| crystal | space group | theory | threshold energy for direct absorption of 1 per micrometer [eV] | calculated optical absorption onset relative to Eg [eV] | threshold energy for direct absorption of 10 per micrometer [eV] | α_dir(589 nm) [per μm] | ideal solar conversion efficiency of a 0.5 micron thick PV cell without phonon-assisted absorption [%] |
|---|---|---|---|---|---|---|---|
| CsRbGd2S4 | P-6m2 | r2SCAN+rVV10 shifted to the HSE06 gap | 3.62 | 0.44 | 3.78 | 0.00 | 1.3 |